Calculated properties

formula  space group  theory  compression modulus [GPa]
NiRuIn₂  P4/mmm  DFT-r2SCAN  160
RhPt₂Sn₄  C2/m  DFT-r2SCAN  99